Compound & System & Functional & Remark & Result \\
\hline
the reaction Ti(CH3)2Cp2* → Ti(CH3)Cp2* + CH3* on Si-terminated C54-TiSi2(111) precovered with 2.8 (Cp) per nm² & 1.82 nm² cell & harmonic transition-state theory on r2SCAN+rVV10//rev-vdW-DF2 & the same calculation in rev-vdW-DF2 missed its lab check on clean surfaces' barriers; no saddle, and the path may rise further; may be too fast, as any rise to the separated fragments isn't counted & 200 °C forward rate constant, log10(k/s⁻¹) 9.8; 300 °C forward rate constant, log10(k/s⁻¹) 10.2; 400 °C forward rate constant, log10(k/s⁻¹) 10.5 \\
the reaction SiH2I2* → SiH2I* + I* on Co/Si-terminated CoSi2(110) & - & harmonic transition-state theory on optB88-vdW//rev-vdW-DF2 & the same calculation in rev-vdW-DF2 missed its lab check on barriers; it probably has a faster way to split & 200 °C forward rate constant, log10(k/s⁻¹) 9.6; 300 °C forward rate constant, log10(k/s⁻¹) 10.2; 400 °C forward rate constant, log10(k/s⁻¹) 10.5; log10 of the backward rate constant in site⁻¹ s⁻¹ at 300 °C and unit coverages 0.9; log10 of the reactive uptake coefficient per gas-surface collision at T = 300 °C 0.0 \\